With PBE+D3(BJ), we obtain for a neutral missing Se atom (next to 3 Ta) in hexagonal TaMoSe4 [No. 187] (24-atom simulation cell, with respect to the elemental phases) a formation energy of 2.92 eV.

With DFT-r2SCAN, we obtain for a (001) slab of CoCu2 (about 11 Å thick, with silver in place of the outermost copper) a magnetic moment of 0.59 μB per atom.

Calculations on a neutral missing Si atom in orthorhombic Si2CN4 [No. 41] (28 atoms/cell) with DFT-PBEsol yield a net spin moment of the cell of 4 μB and a largest spin moment on one atom of 0.318 μB.

Calculations on In substituting for Ge (site 2 of 2) in Ge3N4 [P31c] (1 in 12) with PBE+D3(BJ) yield a calculated widest gap near the Fermi level of 2.178 eV and a calculated gap between filled and empty levels of 0.000 eV.

Calculations on tetragonal Pb2AlNbO6 [No. 123] with DFT-PBEsol yield a volume of 12.1 Å³ per atom.

Calculations on orthorhombic ordered Sn0.5Ge0.5N(010) [No. 46] (11.5 Å thick film) with DFT-PBEsol yield an ionization energy of 4.51 eV.

With DFT-PBE, we obtain for trigonal ordered Cd0.5Hg0.5Se(11-20) [No. 156] (4.4 Å thick film) a surface energy of 0.13 J/m².

Calculations on trigonal InAuSb2(11-20) [No. 156] (8.6 Å thick film) with DFT-PBEsol yield a surface energy of 0.19 J/m².

With DFT-HSE06, we obtain for rhombohedral Sc4Ti3O12 [No. 148] a calculated band gap of 4.18 eV.

With SevenNet-0 (machine-learned potential), we obtain for a Fe-for-Co substitution in monoclinic CoNi3Si4 [No. 6] (+2% biaxial strain in the (100) plane (indexed on the ordered cell), 1 in 4) a substitution energy of 0.20 eV.

With DFT-PBEsol, we obtain for the (110) surface of CoNiIn2 [P4/mmm] (4.4 Å film) a mean distance to the nearest neighbour of 2.633 Å, a distance between the film's outermost nuclei of 2.709 Å and a shortest distance between two atoms of 2.621 Å.

Calculations on the (001) surface of MoFe2B4 [Immm] (18.8 Å film) with WC yield a work function of 4.30 eV.

With DFT (LDA), we obtain for Ag substituting for Pd in FePdSi4 [R-3m] (1 in 4) (remark: doubtful: it includes the strain energy of another functional's geometry) a substitution energy of 1.93 eV.

With PET-MAD-S 1.6 (machine-learned potential), we obtain for rhombohedral Au6AsPS6 [No. 146] a formation energy of -0.10 eV per atom.

Calculations on the (010) surface of Ni3AgZn4 [Cmmm] (6.0 Å film) with DFT (LDA) yield a density of states within about 0.2 eV of the Fermi level of 0.526 states/eV per atom.

With DFT-PBEsol, we obtain for alpha-Sr2VO4(001) [No. 139] (6.3 Å thick film) a magnetic moment of 0.11 μB per atom.

With DFT-PBE, we obtain for body-centered tetragonal In(001) (11.4 Å thick film) a work function of 3.81 eV. Measurements on In (I4/mmm) find a work function of 4.09 eV (polycrystal, photoelectric effect).

With DFT (LDA), we obtain for Cu substituting for Mn in TaMnRuAl [F-43m] (12.5% Cu) (remark: doubtful) a density of states within about 0.4 eV of the Fermi level of 0.715 states/eV per atom, a spin polarisation near the Fermi level of -18.74 % and a net spin moment of the cell of 2.289 μB.

Calculations on tetragonal Y2Sc2InN5 [No. 139] with DFT-HSE06 yield a calculated widest gap near the Fermi level of 1.279 eV and a calculated gap between filled and empty levels of 1.279 eV.

With revTPSS, we obtain for Si3Ge2Sn [P3m1] (remark: doubtful: it includes the strain energy of another functional's geometry) a formation energy of 0.10 eV per atom.

With PBE+D3(BJ), we obtain for a neutral missing W atom in hexagonal TaWS4 [No. 187] (24-atom simulation cell, with respect to the elemental phases) a formation energy of 6.34 eV.

Calculations on an ultrathin sheet of monoclinic In3Ga3S2Se4 [No. 8] (2L) with PBE+D3(BJ) yield a cleavage energy of 0.31 J/m².

With DFT (LDA), we obtain for hexagonal close-packed Ni(0001) (16.1 Å thick film) a density of states within about 0.2 eV of the Fermi level of 1.974 states/eV per atom, a spin polarisation near the Fermi level of -81.74 % and a largest spin moment on one atom of 0.637 μB.

With PET-OMat-S (machine-learned potential), we obtain for orthorhombic Ti4Ta2HfVSi8 [No. 65] a volume of 15.2 Å³ per atom.